{"formula": "GaAl3B2P6", "sg": "Cm", "case": "-4.5% biaxial strain in the (100) plane", "xc": "PBE", "remark": "doubtful", "mean electron effective mass [m_e]": 0.34}
{"formula": "Mo2ReS5Se", "case": "sheet, +2% uniaxial strain along a shortest lattice vector", "xc": "PBEsol", "density of states within about 0.2 eV of the Fermi level [states/eV per atom]": 0.453, "energy relative to the unstrained cell [meV/atom]": 2.946, "uniaxial stress, positive in tension [N/m]": 1.768}
{"formula": "hexagonal dilithium peroxide", "sg": "P63/mmc", "case": "ε_biax = -1.5% in the (0001) plane", "xc": "LDA", "remark": "doubtful", "hole mass (harmonic mean over directions) [m_e]": 2.797}
{"formula": "SrMg", "sg": "Pm-3m", "xc": "PBE", "density of states within about 0.2 eV of the Fermi level [states/eV per atom]": 0.889, "mean Fermi velocity [10⁵ m/s]": 4.848}
{"formula": "Ta2WRu", "sg": "P4/mmm", "xc": "PBEsol", "volume [Å³/atom]": 16.0}
{"formula": "Ru4PdNi3Si4", "sg": "Pm", "case": "uniaxially strained by +1% along [010], zero transverse strain", "xc": "LAK", "calculated band gap [eV]": 0.00}
{"formula": "Hf5Ni9As7", "sg": "Amm2", "xc": "PBE", "formation energy [eV/atom]": -0.64}
{"formula": "W2MoReS8", "sg": "P3m1", "case": "ε_biax = -2.4% in the (0001) plane", "xc": "GFN1-xTB (tight binding)", "remark": "doubtful: it relaxed to a cell whose proportions differ from the given one's by over 8%", "density of states within about 0.4 eV of the Fermi level [states/eV per atom]": 0.247, "energy relative to the unstrained cell [meV/atom]": 13.90, "mean in-plane stress, positive in tension [GPa]": -5.314}